First-principles data

Calculations on an ultrathin sheet of WSnS2Se2 with DFT (PBE) yield an E_vac − E_F of 5.33 eV.
With vdW-DF-cx, we obtain for a sheet of ZrMo2S6 an E_vac − E_F of 5.99 eV.
With DFT (PBE), we obtain for a sheet of VSnSe4 (+1.5% biaxial strain in its plane) an E_vac − E_F of 5.60 eV.
With DFT (PBEsol), we obtain for an ultrathin sheet of TaWS4 (constrained to the TaWSe4 lattice) an E_vac − E_F of 5.99 eV.